CoPtO3 [R-3]; r2SCAN+U; heat of formation -0.95 eV per atom
Ti3Mn5Al [Ama2]; DFT (r2SCAN); heat of formation -0.18 eV per atom
Mg$_{19}$C$_{3}$N$_{7}$S$_{2}$I [P6$_{3}$/mmc, #194]; DFT (r2SCAN); heat of formation -0.70 eV per atom
MoMgBaO$_{5}$ [P$\bar{1}$, #2]; DFT (r2SCAN); heat of formation -2.74 eV per atom
Sc2Cr3S12 [P321]; DFT (r2SCAN); heat of formation -0.95 eV per atom
GaInSc$_{2}$ [Fm$\bar{3}$m, #225]; DFT (r2SCAN); heat of formation -0.53 eV per atom
NbFeNiAs [Pnma]; r2SCAN+rVV10; heat of formation -0.37 eV per atom
SnAu$_{2}$O$_{4}$ [I$\bar{4}$m2, #119]; r2SCAN+rVV10; heat of formation -0.66 eV per atom
Hg$_{2}$AuRh$_{3}$Y$_{2}$ [Pmmm, #47]; r2SCAN+rVV10; heat of formation -0.61 eV per atom
TiNdTe$_{3}$ [Cmcm, #63]; r2SCAN+rVV10; heat of formation -1.27 eV per atom
PtO$_{5}$Se [P2$_{1}$2$_{1}$2$_{1}$, #19]; r2SCAN+rVV10; heat of formation -0.54 eV per atom
GaCoFe [P$\bar{3}$m1, #164]; DFT (r2SCAN); heat of formation -0.14 eV per atom
BaCs$_{4}$I$_{6}$ [R$\bar{3}$c, #167]; DFT (r2SCAN); heat of formation -1.87 eV per atom
IrBiO$_{3}$ [P6$_{3}$22, #182]; r2SCAN+rVV10; heat of formation -0.86 eV per atom
Hf$_{3}$O$_{5}$ [P2$_{1}$/m, #11]; DFT (r2SCAN); heat of formation -3.50 eV per atom
Ca$_{2}$BaO$_{3}$ [P2/m, #10]; DFT (r2SCAN); heat of formation -3.01 eV per atom